## CaPS3 (C2/m)
HSE06+D3(BJ) results
calculated lowest direct band-gap energy E_dir: 3.626 eV
median optical transition energy: 7.386 eV